formula & theory & remark & thermochemical threshold energy at 0 K [eV] \\
\hline
the gas-phase dissociative electron attachment e⁻ + AsOF3 → AsOF2 + F⁻ & B2GP-PLYP-D3(BJ)//ωB97X-D3(BJ) & not checked against measurements & 1.13 \\
RuF₄⁻ formation from gaseous RuOF₄ by electron-induced ion-pair dissociation with loss of O⁺ & r2SCAN-D4//ωB97X-D3(BJ) & not checked against measurements & 13.46 \\
electron-impact production of H⁺ from gaseous MoH with neutral Mo and 2 free electrons in the final state & CCSD(T)//ωB97X-D3(BJ) & not checked against measurements & 15.92 \\
the gas-phase ion-pair formation e⁻ + BCl3(AsH3) → BCl3⁻ + AsH3⁺ + e⁻ & r2SCAN-D4//ωB97X-D3(BJ) & not checked against measurements & 9.00 \\